r²SCAN gives Np3PtK2O12 in R-3m an electron band mass of 2.20 m_0.
r2SCAN+rVV10 gives ReIn2H5 in I4mm an electron band mass of 0.44 m_0.
r²SCAN gives MnNaAs in P4/nmm an electron band mass of 1.40 m_0.
r²SCAN predicts that MnY2LiS5 in Cmc21 has an electron band mass of 0.75 m_0.
r²SCAN gives HfPtBa2O6 in Fm-3m an electron band mass of 0.52 m_0.
r2SCAN+rVV10 predicts that MgCs2Se2 in Ibam has an electron band mass of 0.28 m_0.
r²SCAN predicts that Rb2AlPu3O12 in R-3m has an electron band mass of 5.90 m_0.
r2SCAN+U predicts that NaNi4P3O12 in Pnnm has an electron band mass of 11.00 m_0.
r2SCAN+rVV10 predicts that Cd2K2TeSe2 in C2/m has an electron band mass of 0.23 m_0.
r2SCAN+U predicts that monoclinic CrKF3 has an electron band mass of 3.70 m_0.
r²SCAN gives Rh2GaNa3O6 in C2/m an electron band mass of 2.30 m_0.
r2SCAN+U+rVV10 predicts that C2H6FeO6 in P21/c has an electron band mass of 12.00 m_0.
r2SCAN+rVV10 gives Np3CeRb4S8 in R-3m an electron band mass of 0.56 m_0.
r2SCAN+rVV10 gives C24H30S2Se4 in P-1 an electron band mass of 34.00 m_0.
r2SCAN+rVV10 predicts that ZrTb2Rb2S6 in C2/m has an electron band mass of 0.76 m_0.
r2SCAN+rVV10 predicts that PbHSe in P21/c has an electron band mass of 0.23 m_0.
r2SCAN+rVV10 predicts that MgRbCl3 in P63/mmc has an electron band mass of 0.38 m_0.
r2SCAN+rVV10 gives suredaite (SnPbS3) an electron band mass of 0.57 m_0.
r²SCAN gives gamma-TaON an electron band mass of 1.20 m_0.
r2SCAN+rVV10 gives USc2Tl2S6 in C2/m an electron band mass of 4.50 m_0.
r²SCAN predicts that Al2H3P3O9 in P63/m has an electron band mass of 2.40 m_0.
r2SCAN+rVV10 predicts that Fr2VAs2 in Ibam has an electron band mass of 0.22 m_0.
r2SCAN+rVV10 gives BeK2GeSe4 in I-4 an electron band mass of 2.30 m_0.
r²SCAN predicts that Na4LiReO6 in C2/m has an electron band mass of 2.20 m_0.